- Co3NiSi8 [R-3m]: LAK DOS within ~0.4 eV of EF 0.246 states/eV per atom